Computed values

Task: estimate the BEEF-vdW result for Au4Sn3 (I4/mmm, No. 139).
Answer: volume 23 Å³ per atom

Task: estimate the WC result for K2TiRuO6 (Fm-3m, No. 225).
Answer: volume 12 Å³ per atom